Computed values

amorphous InGaZnO4 of low density (4.75 g/cm³), O atom (bonded to 1 In and 2 Ga; 3.34 Å from the defect) at an O vacancy (charge 0; the missing O was bonded to 1 In, 1 Ga and 2 Zn; nearest metals Zn at 2.1 Å, Ga at 2.2 Å, In at 2.3 Å, Zn at 2.4 Å and Zn at 3.0 Å) by HSE06 on r2SCAN geometries (remark: such values missed their lab check; a learned potential made the glass) → quadrupole coupling C_Q of ¹⁷O 6.33 MHz